- Mo$_3$Nb$_5$ (space group #123), +1% (100) biaxial strain: LDA density of states within about 0.2 eV of the Fermi level 0.788 states/eV per atom
- Ni$_2$Sc$_3$Zn (space group #123), -1.2% (100) biaxial strain: WC density of states within about 0.2 eV of the Fermi level 0.643 states/eV per atom